We ran HISS on near-interface C_Si in SiO2/4H-SiC (polar faces) (5.2 Å from the C-face 4H-SiC (000-1) interface (interface 2) into the amorphous SiO2, bonded to 4 O) (remark: one site in one model; one charge is only metastable; the same calculation in HSE06 missed its lab check) and found that its (0/-1) charge transition level above the VBM of 4H-SiC is 5.89 eV.